Compound	Case	Theory	Remark	C 1s binding energy (referenced to the vacuum level of the adsorbate-free surface, calibrated to one measured line) [eV]
amorphous Si3N4 (F: 4.3 nm⁻², NH: 4.3 nm⁻²)	C atom (bonded to 3 H and Al; one of 2 alike) of intact adsorbed AlMe2Cl, coverage 0.86 × 10¹⁴ cm⁻²	HSE06 ΔSCF on r²SCAN+rVV10 geometries	its lab check passed, but had no case like this; one small patch, and a learned potential made the glass; the surface is metastable, as it has a lower form	287.74